Computed values

Task: estimate the r2SCAN result for fluorine at a Σ5 coincidence-site-lattice symmetric tilt boundary in fcc Al, (310) plane and [001] tilt axis (areal solute density 0.99 atoms/nm²) (remark: this method missed its lab check).
Answer: strongest-binding-site segregation energy, relative to the most stable site in bulk Al (negative if bound) -0.71 eV